Computed values

r2SCAN+rVV10 run on Ba3NS [C2/c] finished: energy above hull = 85 meV/atom, cohesive energy = 4.19 eV/atom, density = 4.50 g/cm³
r2SCAN meta-GGA run on AuIn6Sn2 [P-62m] finished: energy above hull = 69 meV/atom
r2SCAN+U run on VWO4 [Cmcm] finished: energy above hull = 0.0 meV/atom, density = 7.58 g/cm³
r2SCAN meta-GGA run on In5Ga2 [P-1] finished: energy above hull = 60 meV/atom
r2SCAN+U+rVV10 run on V6O5F19 [P1] finished: energy above hull = 25 meV/atom
r2SCAN meta-GGA run on Sm3Ir2Si2 [Cmcm] finished: energy above hull = 0.0 meV/atom, formation energy with spin-orbit coupling = -1.022 eV/atom
r2SCAN meta-GGA run on Mg3Ir3CuGa2 [P-62m] finished: energy above hull = 89 meV/atom
r2SCAN meta-GGA run on ScTi2Mn9 [R-3m] finished: energy above hull = 83 meV/atom
r2SCAN meta-GGA run on Cr2Rh3Cu [P4/mmm] finished: energy above hull = 40 meV/atom
r2SCAN+rVV10 run on Ba5Sb2P [Pnma] finished: energy above hull = 0.0 meV/atom, cohesive energy = 3.79 eV/atom, density = 5.01 g/cm³, formation energy with spin-orbit coupling = -1.259 eV/atom
r2SCAN+rVV10 run on CuPdS4 [P-1] finished: energy above hull = 70 meV/atom, cohesive energy = 3.69 eV/atom, states at Fermi level = 0.34 per eV per atom, unenhanced Sommerfeld coefficient = 4.74 mJ/(mol K²), density = 4.31 g/cm³
r2SCAN+rVV10 run on Ba10Bi3Sb3 [P-62m] finished: energy above hull = 0.0 meV/atom, cohesive energy = 3.60 eV/atom, density = 5.67 g/cm³, formation energy with spin-orbit coupling = -1.202 eV/atom
r2SCAN+rVV10 run on Rb8I4Br3 [C2/m] finished: energy above hull = 34 meV/atom, cohesive energy = 2.80 eV/atom, density = 3.30 g/cm³, formation energy with spin-orbit coupling = -1.664 eV/atom
r2SCAN meta-GGA run on La2Ni3PdAs4 [P-4m2] finished: energy above hull = 19 meV/atom
r2SCAN+rVV10 run on Cs6I2Br3 [C2/m] finished: energy above hull = 58 meV/atom, cohesive energy = 2.81 eV/atom, density = 3.50 g/cm³, formation energy with spin-orbit coupling = -1.715 eV/atom
r2SCAN meta-GGA run on VGaAl [I4/mmm] finished: energy above hull = 81 meV/atom
r2SCAN+rVV10 run on Ba3InN [P-1] finished: energy above hull = 64 meV/atom, states at Fermi level = 0.33 per eV per atom, unenhanced Sommerfeld coefficient = 3.85 mJ/(mol K²)
r2SCAN meta-GGA run on ordered In0.8Ga0.2 [P-1] finished: energy above hull = 56 meV/atom
r2SCAN meta-GGA run on LuCo3 [R-3m] finished: energy above hull = 5 meV/atom, states at Fermi level = 0.68 per eV per atom, unenhanced Sommerfeld coefficient = 6.40 mJ/(mol K²)
r2SCAN meta-GGA run on MgIn8Ga6 [R-3] finished: energy above hull = 93 meV/atom
r2SCAN meta-GGA run on BaSrInGa [F-43m] finished: energy above hull = 102 meV/atom, cohesive energy = 2.71 eV/atom, states at Fermi level = 0.06 per eV per atom, unenhanced Sommerfeld coefficient = 0.60 mJ/(mol K²), density = 4.91 g/cm³
r2SCAN meta-GGA run on KF5 [P-1] finished: energy above hull = 32 meV/atom, cohesive energy = 1.91 eV/atom, density = 2.36 g/cm³
r2SCAN+rVV10 run on K2NpGeTe4 [P2/m] finished: energy above hull = 71 meV/atom
r2SCAN meta-GGA run on V3Mn4Al [Pmmm] finished: energy above hull = 8 meV/atom